DFT results

compound  space group  system  lab value  functional  remark  result
ThPb  R-3m  (11-20) surface, 5.2 Å film  -  r2SCAN  -  work function 3.24 eV
SnSb  -  (100)-oriented film, around 15 angstroms thick, outermost tin swapped out for lead  -  PBEsol  doubtful: the average over energy may be far from the value at the Fermi level itself, and can even change the other way  density of states within about 0.2 eV of the Fermi level 0.446 states/eV per atom
Al2GaP3(11-20)  P3m1  5.8 Å thick  -  MS2  doubtful: it includes the strain energy of another functional's geometry  surface energy 1.06 J/m²
ordered Sn0.5Ge1.5SiN4  Pm  neutral N vacancy (site 2 of 8), 28-atom supercell  -  PBE  -  calculated widest gap near the Fermi level 0.465 eV; calculated gap between filled and empty levels 0.000 eV
α-Fe  -  neutral vacancy, 32-atom supercell  -  PBEsol  -  mean outward shift of the defect site's first shell of neighbours -0.061 Å; largest shift of a host atom 0.061 Å
Al4Li9(110)  P-1  13.0 Å thick  -  PBE  -  density of states within about 0.2 eV of the Fermi level 0.408 states/eV per atom
CoNiGeSi  P4mm  (110) surface, 4.4 Å film  -  optB88-vdW  -  density of states within about 0.2 eV of the Fermi level 0.783 states/eV per atom
breithauptite (NiSb)  P63/mmc  (10-10) surface, 13.6 Å film  -  r2SCAN  doubtful: it includes the strain energy of another functional's geometry  surface energy 0.89 J/m²
rutile TiO2  P42/mnm  (001) surface, 7.3 Å film  -  LDA  -  mean distance to the nearest neighbour 1.849 Å; distance between the film's outermost nuclei 5.841 Å; shortest distance between two atoms 1.788 Å
AlAg(11-20)  P-6m2  4.5 Å thick  -  PBEsol  doubtful  density of states within about 0.2 eV of the Fermi level 0.521 states/eV per atom
CsGeBr2Cl(010)  Cm  4.0 Å thick  -  PBE  -  surface energy 0.08 J/m²
Ge3Si3N8  Pm  Sb substituting for Ge (site 2 of 3), 1 in 6  -  LDA  doubtful: it includes the strain energy of another functional's geometry  substitution energy 4.51 eV
rutile-type IrO2(100)  -  9.1 Å thick  -  PBE  -  density of states within about 0.2 eV of the Fermi level 0.758 states/eV per atom
γ-P3N5(100)  -  6.5 Å thick  -  r2SCAN  -  mean distance to the nearest neighbour 1.619 Å; distance between the film's outermost nuclei 5.511 Å; shortest distance between two atoms 1.537 Å
GaAlAs2  Pmn21  (110) surface, 3.6 Å film  -  PET-MAD-S 1.6 (machine-learned potential)  -  surface energy 1.01 J/m²
FeCo3B2  Fmm2  Ru substituting for Fe, 1 in 6  -  PBE  -  lattice constant a 4.260 Å; lattice constant b 7.135 Å; lattice constant c 7.038 Å; mean distance from the doped site to its 15 nearest neighbours 2.513 Å; change in volume per atom 1.109 %
PtSnS2Se2  Pm  ultrathin sheet, 2 ML  -  PBE+D3(BJ)  doubtful  ionization potential 5.92 eV
Ti2HfN3(110)  I4/mmm  4.4 Å thick  -  PBE  -  density of states within about 0.2 eV of the Fermi level 0.499 states/eV per atom
B2 ScAg  Pm-3m  (110) surface, 9.6 Å film  -  PBE  -  work function 3.61 eV
ordered TiSi0.875Ge0.125  C2/m  -  -  LDA  -  density of states within about 0.4 eV of the Fermi level 0.606 states/eV per atom
SnGe2S3(11-20)  P3m1  7.7 Å thick  -  PBE  doubtful: it includes the strain energy of another functional's geometry  surface energy 0.06 J/m²
NaI  Fm-3m  (110) surface, 4.5 Å film  NaI (Fm-3m): electron affinity 1.5 eV  HSE06  -  electron affinity 2.08 eV
NiFeMn  I4mm  -  -  SevenNet-l3i5 (machine-learned potential)  -  volume 10.8 Å³ per atom
NiCoSi4  P4/mmm  -1% biaxial strain in the (001) plane  -  PBE  -  density of states within about 0.4 eV of the Fermi level 0.185 states/eV per atom